When Al vacancy hopping in Al5Mo (space group P6322) (path: the easiest) is calculated with r²SCAN on a learned potential's paths, the migration barrier E_m is 0.63 eV.
When B_i migration in cadmium telluride (zinc-blende, singly positive) is calculated with DFT (r2SCAN) (remark: this method missed its lab check), the migration energy barrier for 3D percolation is 0.73 eV.
We ran RPA+ on HSE06's orbitals on Si_i migration in aluminum arsenide (zinc-blende, net charge 0) (remark: At the highest saddle the closed shell isn't the lowest electronic state; If the spin changes on the way, to 2 unpaired electrons, the barrier in r2SCAN could be as low as 0.52 eV) and found that its migration energy barrier for 3D percolation is 0.64 eV.
When F_i migration in titania (space group P42/mnm) (rutile, singly negative) is calculated with DFT (r2SCAN) (remark: In r2SCAN a form with the displaced host atom further from the guest, or the host further rearranged, lies up to 0.2 eV below the lowest compact form), the energy barrier for migration along [0 0 1] is 0.26 eV and the upper-bound estimate of the three-dimensional migration energy barrier is 0.58 eV.
We ran r²SCAN on a learned potential's paths on Se migration by the interstitial mechanism in Hf9W4Se (space group P63/mmc) (path: the easiest) and found that its migration barrier E_m is 2.53 eV.
We ran hybrid DFT (HSE06) on F_i migration in scandium(III) oxide (space group Ia-3) (bixbyite, singly negative) and found that its migration energy (E_m) for three-dimensional transport is 2.12 eV.
When Cd_i migration in GaCdSbS (space group R3m) (ion charge: 2, path: the easiest) is calculated with HSE06 on a learned potential's paths, the migration barrier E_m is 0.31 eV.
We ran hybrid DFT (HSE06) on In_i migration in hafnium dioxide (monoclinic, triply positive) (remark: this method missed its lab check) and found that its activation energy for migration in the (-1 0 2) plane is 2.35 eV.
When Zn_i migration in gallium(III) nitride (wurtzite, doubly positive) is calculated with hybrid DFT (HSE06) (remark: this method missed its lab check), the activation energy for migration in the (0 0 1) plane is 1.14 eV.
We ran r²SCAN on a learned potential's paths on Sc migration by the vacancy mechanism in ScTe (space group P63/mmc) (path: the easiest) and found that its migration barrier E_m is 1.51 eV.
We ran hybrid DFT (HSE06) on Ni migration by the interstitial mechanism in ZnSe (zinc-blende, charge 0) (remark: this method missed its lab check) and found that its migration energy barrier for 3D percolation is 0.51 eV.
We ran HSE06 on a learned potential's paths on O migration by the vacancy mechanism in Gd3Sc5O12 (space group Ia-3d) (charge: -2, path: the easiest) and found that its migration barrier E_m is 0.33 eV.
We ran DFT (r2SCAN) on Ag migration by the interstitial mechanism in Si (space group Fd-3m) (diamond-cubic, charge +1) and found that its migration energy (E_m) for three-dimensional transport is 0.36 eV.
We ran HSE06 on a learned potential's paths on Mg vacancy hopping in Mg5TeSe4 (space group I-4m2) (ion charge: 2, path: the easiest) and found that its migration barrier E_m is 0.41 eV.
When Ba migration by the interstitial mechanism in Ba2Nb2TeO10 (space group Pbca) (charge: 2, path: the easiest) is calculated with HSE06 on a learned potential's paths, the migration barrier E_m is 1.23 eV.
We ran RPA+ on HSE06's orbitals on Pd_i migration in germanium oxide (α-quartz, net charge 0) (remark: this method missed its lab check) and found that its migration energy barrier in the [0 0 1] direction is 0.37 eV.
When C_i migration in zinc(II) oxide (wurtzite, doubly positive) is calculated with hybrid DFT (HSE06) (remark: this method missed its lab check), the activation energy for migration in the (0 0 1) plane is 1.30 eV.
When Si_i migration in gallium antimonide (space group F-43m) (zinc-blende, net charge 0) is calculated with DFT (r2SCAN), the migration energy (E_m) for three-dimensional transport is 0.40 eV.
When Li_i migration in strontium titanium oxide (space group I4/mcm) (tetragonal, singly positive) is calculated with hybrid DFT (HSE06), the migration energy (E_m) for three-dimensional transport is 0.80 eV.
We ran DFT (r2SCAN) on Na_i migration in yttrium oxyfluoride (rhombohedral, singly positive) (remark: this method missed its lab check) and found that its activation energy for migration in the (0 0 1) plane is 3.35 eV.
We ran DFT (r2SCAN) on Si_i migration in zinc(II) sulfide (space group F-43m) (zinc-blende, net charge +4) (remark: In r2SCAN a form with the displaced host atom further from the guest, or the host further rearranged, lies up to 0.5 eV below the lowest compact form) and found that its migration energy (E_m) for three-dimensional transport is 2.24 eV.
When Ru vacancy hopping in Ru7W (space group P-6m2) (path: the easiest) is calculated with r²SCAN on a learned potential's paths, the migration barrier E_m is 2.17 eV.
When Zr_i migration in yttrium(III) oxide (space group Ia-3) (bixbyite, net charge +4) is calculated with hybrid DFT (HSE06) (remark: r2SCAN's barrier changed by -0.51 eV from the smaller supercell to the larger, so it may not be converged in the cell's size; In r2SCAN a form with the displaced host atom further from the guest, or the host further rearranged, lies up to 0.5 eV below the lowest compact form), the migration energy (E_m) for three-dimensional transport is 1.62 eV.
When Zr vacancy hopping in Zr5CSb3 (space group P63/mcm) (path: the easiest) is calculated with r²SCAN on a learned potential's paths, the migration barrier E_m is 2.53 eV.
We ran hybrid DFT (HSE06) on Mg_i migration in boron nitride (zinc-blende, doubly positive) (remark: this method missed its lab check) and found that its migration energy barrier for 3D percolation is 1.30 eV.
When F_i migration in tungsten disulphide (bulk 2H, singly negative) is calculated with CCSD(T) embedded in RPA+ (remark: r2SCAN's barrier changed by -0.12 eV from the smaller supercell to the larger, so it may not be converged in the cell's size; The program warned of gap_may_close; this method missed its lab check), the activation energy for migration in the (0 0 1) plane is 1.34 eV.
When Hf migration by the interstitial mechanism in BeO (space group P63mc) (wurtzite, charge +4) is calculated with DFT (r2SCAN), the (0 0 1) in-plane migration barrier is 2.05 eV and the upper-bound estimate of the three-dimensional migration energy barrier is 2.12 eV.
When Ni_i migration in L12 CuNi3 (path: the easiest) is calculated with r²SCAN on a learned potential's paths, the migration barrier E_m is 0.15 eV.
When Ge_i migration in aluminium oxide (corundum, net charge +4) is calculated with DFT (r2SCAN) (remark: this method missed its lab check), the migration energy barrier for 3D percolation is 3.48 eV.
We ran HSE06 on a learned potential's paths on Mg vacancy hopping in CdMgTe2 (space group Pmc21) (ion charge: 2, path: the easiest) and found that its migration barrier E_m is 0.88 eV.
We ran RPA+ on r²SCAN's orbitals on F migration by the interstitial mechanism in HfSiO4 (zircon-type, charge +1) (remark: this method missed its lab check) and found that its migration energy barrier in the [1 0 0] direction is 1.89 eV.
When Al migration by the interstitial mechanism in GaP (zinc-blende, charge +3) is calculated with RPA+ on r²SCAN's orbitals, the migration energy barrier for 3D percolation is 1.18 eV.